Computed values

## Sr<sub>3</sub>Pd<sub>7</sub>Al<sub>2</sub> [#12], neutral aluminum antisite on the strontium site (16-fold site), 36-atom host supercell, chemical potentials taken from the elemental phases
HSE06 results
remark: doubtful: it includes the strain energy of another functional's geometry
energy of formation: 1.04 eV

## ordered AlP<sub>0.8</sub>As<sub>0.2</sub> [#8], neutral phosphorus antisite on the arsenic site, 50-atom host supercell, chemical potentials taken from the elemental phases
HSE06 results
energy of formation: -0.24 eV

## CdHg6ZnSe8 [P-42m], neutral Hg vacancy (site 3 of 3), 32-atom cell, from the pure elements
r2SCAN results
energy of formation: 2.21 eV

## ordered AlAs<sub>0.75</sub>Sb<sub>0.25</sub> [#156], neutral aluminum antisite on the arsenic site (site 4 of 6), 64-atom host supercell, chemical potentials taken from the elemental phases
PBEsol results
remark: doubtful
energy of formation: 3.22 eV